Computed values

Formula; System; Theory; Remark; ΔE_B(Zn 2p) with respect to the pristine-film Zn average [eV]
amorphous InGaZnO4 of low density (5.53 g/cm³); "Zn atom (neighbours O at 2.01, 2.02, 2.03 and 2.47 Å; H at 1.71 Å; nearest metal Zn at 2.81 Å; 1.71 Å from the defect) at interstitial H (charge -1; as H on metal; nearest metals Zn at 1.7 Å, In at 1.9 Å, Zn at 2.9 Å, In at 2.9 Å and In at 3.4 Å)"; LAK ΔSCF on r2SCAN geometries; "not checked against measurements; a learned potential made the glass; usually not the lowest form at this charge; without the cell's charged background, about 0.2 eV higher per unit of positive charge"; 0.56